Tl6Al5GaS3Se9 (space group No. 157) was studied in r2SCAN+D3(BJ), where its enthalpy of mixing ΔH_mix from the P3m1 end members Tl2Ga2SSe3 and Tl2Al2SSe3 equals -2.861 meV atom⁻¹.